Computed values

Task: estimate the DFT-PBE result for monoclinic InGaAsSb (Pm, #6).
Answer: atomic volume 29.8 A^3/atom

Task: estimate the PET-MAD-S 1.6 (machine-learned potential) result for As2GaN3 (Pm).
Answer: atomic volume 14.1 A^3/atom

Task: estimate the MEAM (force field) result for orthorhombic Pd3Cu (Cmmm, #65) (biaxial ε_∥ = +0.8%, (001) plane).
Answer: energy difference ΔE with respect to the unstrained lattice 1.264 meV per atom and average in-plane stress (tensile positive) 1.830 GPa

Task: estimate the rev-vdW-DF2 result for Ti4Se3Te5 (Pm).
Answer: formation energy from the elements -0.88 eV/atom